Calculated properties

[RPBE at r2SCAN's lattice] 4H-silicon carbide (P63mc, No. 186), complex of a H interstitial defect and a vanadium-on-Si substitution, 4H polytype, charge -1, nearly C3v symmetry, local vibrational mode: the highest of 3, mainly a stretch of V-H: vibrational frequency in the harmonic approximation = 1725 cm^-1
[HSE] an O vacancy near the interface of SiO2 on Si(001) (model 3), 5.7 Å into the amorphous SiO2 from interface 1, total charge +1, reaction: Si-H-Si → Si-Si + H on a nearby anion (remark: one path at one site in one model; not checked against measurements): E_a,fwd = 2.49 eV, reverse reaction barrier = 1.82 eV, energy change of the reaction (products minus reactants) = 0.67 eV
[HSE06 at r2SCAN's lattice] hexagonal lanthanum oxide (P-3m1, No. 164), Al(La) defect, charge +1, C1 but nearly Cs symmetry, local vibrational mode: the highest of 4 (remark: its lab check passed, but had no case like this): vibrational frequency in the harmonic approximation = 672 cm^-1
[r²SCAN] amorphous In-Zn mixed oxide with a molar In-to-Zn ratio of 5:1, O atom (bonded to 2 In and 2 Zn; 3.55 Å from the defect) at an O vacancy holding two H (charge +2; as one H on metal and a hydroxyl; the missing O was bonded to 3 In; nearest metals In at 2.0 Å, In at 2.1 Å, In at 2.3 Å, Zn at 3.4 Å and In at 3.6 Å) (remark: such values missed their lab check; a learned potential made the glass): C_Q(¹⁷O) = 2.89 MHz, electric-field-gradient (EFG) asymmetry η = 0.38